1. InAl2NP2 in #119: LDA K_0 101 GPa
2. CsCl-type LaHg in #221: PBE+D3 K_0 57 GPa